DFT results

- Ag2MgGeO4 in I-4: G0W0@r2SCAN (with r2SCAN's spin-orbit coupling added) theoretical smallest direct gap from G0W0 with spin-orbit coupling 2.46 eV, smallest vertical gap minus band gap by single-shot GW including spin-orbit effects 0.19 eV
- Sc4C3 in I-43d: G0W0@r2SCAN theoretical smallest direct gap from G0W0 with spin-orbit coupling 0.99 eV, smallest vertical gap minus band gap by single-shot GW including spin-orbit effects 0.00 eV
- calcium bismuth iodide Ca3BiI3 in Pm-3m, No. 221: G0W0@r2SCAN (with r2SCAN's spin-orbit coupling added) theoretical smallest direct gap from G0W0 with spin-orbit coupling 2.39 eV, smallest vertical gap minus band gap by single-shot GW including spin-orbit effects 0.00 eV
- barium vanadium oxide Ba2V2O7 in P-1, No. 2: G0W0@r2SCAN (with r2SCAN's spin-orbit coupling added) theoretical smallest direct gap from G0W0 with spin-orbit coupling 6.09 eV, smallest vertical gap minus band gap by single-shot GW including spin-orbit effects 0.03 eV
- calcium bismuth telluride Ca3Bi2Te6 in R-3m, No. 166: G0W0@r2SCAN (with r2SCAN's spin-orbit coupling added) theoretical smallest direct gap from G0W0 with spin-orbit coupling 0.79 eV, smallest vertical gap minus band gap by single-shot GW including spin-orbit effects 0.00 eV
- strontium zinc nitride Sr2ZnN2 in I4/mmm, No. 139: G0W0@r2SCAN (with r2SCAN's spin-orbit coupling added) theoretical smallest direct gap from G0W0 with spin-orbit coupling 1.95 eV, smallest vertical gap minus band gap by single-shot GW including spin-orbit effects 0.00 eV
- bismuth tungsten oxide Bi2WO6 in Pca21, No. 29: G0W0@r2SCAN (with r2SCAN's spin-orbit coupling added) theoretical smallest direct gap from G0W0 with spin-orbit coupling 3.69 eV, smallest vertical gap minus band gap by single-shot GW including spin-orbit effects 0.01 eV
- Al2BiAs in I-42d: G0W0@r2SCAN (with r2SCAN's spin-orbit coupling added) theoretical smallest direct gap from G0W0 with spin-orbit coupling 1.33 eV, smallest vertical gap minus band gap by single-shot GW including spin-orbit effects 0.00 eV
- ordered In0.25Al0.75Te in P63mc, No. 186: G0W0@r2SCAN (with r2SCAN's spin-orbit coupling added) theoretical smallest direct gap from G0W0 with spin-orbit coupling 2.45 eV, smallest vertical gap minus band gap by single-shot GW including spin-orbit effects 0.46 eV
- potassium mercury chloride KHg2Cl5 in P21/m, No. 11: G0W0@r2SCAN (with r2SCAN's spin-orbit coupling added) theoretical smallest direct gap from G0W0 with spin-orbit coupling 5.02 eV, smallest vertical gap minus band gap by single-shot GW including spin-orbit effects 0.49 eV
- sodium scandium hafnium oxide NaScHfO4 in Pmc21, No. 26: G0W0@r2SCAN (with r2SCAN's spin-orbit coupling added) theoretical smallest direct gap from G0W0 with spin-orbit coupling 6.65 eV, smallest vertical gap minus band gap by single-shot GW including spin-orbit effects 0.00 eV
- skutterudite Sn3Ir2S3: G0W0@r2SCAN (with r2SCAN's spin-orbit coupling added) theoretical smallest direct gap from G0W0 with spin-orbit coupling 1.41 eV, smallest vertical gap minus band gap by single-shot GW including spin-orbit effects 0.09 eV
- scandium indium sulfide Sc3InS6 in R3, No. 146: G0W0@r2SCAN (with r2SCAN's spin-orbit coupling added) theoretical smallest direct gap from G0W0 with spin-orbit coupling 3.13 eV, smallest vertical gap minus band gap by single-shot GW including spin-orbit effects 0.39 eV
- cesium tin iodide Cs3Sn2I7 in I4/mmm, No. 139: G0W0@r2SCAN (with r2SCAN's spin-orbit coupling added) theoretical smallest direct gap from G0W0 with spin-orbit coupling 1.27 eV, smallest vertical gap minus band gap by single-shot GW including spin-orbit effects 0.00 eV
- alpha-La2S3: G0W0@r2SCAN (with r2SCAN's spin-orbit coupling added) theoretical smallest direct gap from G0W0 with spin-orbit coupling 2.07 eV, smallest vertical gap minus band gap by single-shot GW including spin-orbit effects 0.00 eV
- MgHgTe2 in I-42d: G0W0@r2SCAN (with r2SCAN's spin-orbit coupling added) theoretical smallest direct gap from G0W0 with spin-orbit coupling 1.62 eV, smallest vertical gap minus band gap by single-shot GW including spin-orbit effects 0.00 eV
- AlO(OH) in Pmn21, No. 31: G0W0@r2SCAN theoretical smallest direct gap from G0W0 with spin-orbit coupling 9.39 eV, smallest vertical gap minus band gap by single-shot GW including spin-orbit effects 0.00 eV
- ordered Mg0.5Cd0.5Se0.5S0.5 in P3m1, No. 156: G0W0@r2SCAN (with r2SCAN's spin-orbit coupling added) theoretical smallest direct gap from G0W0 with spin-orbit coupling 2.80 eV, smallest vertical gap minus band gap by single-shot GW including spin-orbit effects 0.00 eV
- rubidium palladium telluride Rb2PdTe2 in Immm, No. 71: G0W0@r2SCAN (with r2SCAN's spin-orbit coupling added) theoretical smallest direct gap from G0W0 with spin-orbit coupling 2.18 eV, smallest vertical gap minus band gap by single-shot GW including spin-orbit effects 0.65 eV
- Tl3AsSe3 in R3m, No. 160: G0W0@r2SCAN (with r2SCAN's spin-orbit coupling added) theoretical smallest direct gap from G0W0 with spin-orbit coupling 1.26 eV, smallest vertical gap minus band gap by single-shot GW including spin-orbit effects 0.00 eV
- AgAl3P2Te2 in P-4m2, No. 115: G0W0@r2SCAN (with r2SCAN's spin-orbit coupling added) theoretical smallest direct gap from G0W0 with spin-orbit coupling 1.72 eV, smallest vertical gap minus band gap by single-shot GW including spin-orbit effects 0.12 eV
- ordered Mg0.8Hg0.2S in R-3m, No. 166: G0W0@r2SCAN (with r2SCAN's spin-orbit coupling added) theoretical smallest direct gap from G0W0 with spin-orbit coupling 2.58 eV, smallest vertical gap minus band gap by single-shot GW including spin-orbit effects 0.50 eV
- ordered Ga0.5Al0.5Sb in R3m, No. 160: G0W0@r2SCAN (with r2SCAN's spin-orbit coupling added) theoretical smallest direct gap from G0W0 with spin-orbit coupling 0.88 eV, smallest vertical gap minus band gap by single-shot GW including spin-orbit effects 0.00 eV
- PS2 in P21: G0W0@r2SCAN theoretical smallest direct gap from G0W0 with spin-orbit coupling 2.76 eV, smallest vertical gap minus band gap by single-shot GW including spin-orbit effects 0.00 eV
- Pb2ZrTiO6 in I4mm: G0W0@r2SCAN (with r2SCAN's spin-orbit coupling added) theoretical smallest direct gap from G0W0 with spin-orbit coupling 3.53 eV, smallest vertical gap minus band gap by single-shot GW including spin-orbit effects 0.22 eV
- orthorhombic SiSe2 in Ibam: G0W0@r2SCAN (with r2SCAN's spin-orbit coupling added) theoretical smallest direct gap from G0W0 with spin-orbit coupling 3.73 eV, smallest vertical gap minus band gap by single-shot GW including spin-orbit effects 0.23 eV
- alpha-rhombohedral B: G0W0@r2SCAN theoretical smallest direct gap from G0W0 with spin-orbit coupling 2.51 eV, smallest vertical gap minus band gap by single-shot GW including spin-orbit effects 0.37 eV
- MgAl2GeN4 in I-42m, No. 121: G0W0@r2SCAN (with r2SCAN's spin-orbit coupling added) theoretical smallest direct gap from G0W0 with spin-orbit coupling 5.40 eV, smallest vertical gap minus band gap by single-shot GW including spin-orbit effects 0.00 eV
- InGeSe in R-3m, No. 166: G0W0@r2SCAN (with r2SCAN's spin-orbit coupling added) theoretical smallest direct gap from G0W0 with spin-orbit coupling 0.78 eV, smallest vertical gap minus band gap by single-shot GW including spin-orbit effects 0.00 eV
- lutetium zirconium oxide Lu2ZrO5 in P-1, No. 2: G0W0@r2SCAN (with r2SCAN's spin-orbit coupling added) theoretical smallest direct gap from G0W0 with spin-orbit coupling 5.61 eV, smallest vertical gap minus band gap by single-shot GW including spin-orbit effects 0.00 eV
- HgGa4As4Se in R3m, No. 160: G0W0@r2SCAN (with r2SCAN's spin-orbit coupling added) theoretical smallest direct gap from G0W0 with spin-orbit coupling 0.78 eV, smallest vertical gap minus band gap by single-shot GW including spin-orbit effects 0.00 eV
- ZnAlAsSe in R3m: G0W0@r2SCAN (with r2SCAN's spin-orbit coupling added) theoretical smallest direct gap from G0W0 with spin-orbit coupling 2.66 eV, smallest vertical gap minus band gap by single-shot GW including spin-orbit effects 0.00 eV